Simulation summary

HSE06 at r2SCAN's lattice predicts that the vacancy–hydrogen complex (V_{O}–H_{i}) in low quartz (silicon(IV) oxide) (charge -1, C1 symmetry, local vibrational mode: the highest of 2, mainly a stretch of Si-H) has a harmonic vibrational wavenumber of 1998 cm^-1.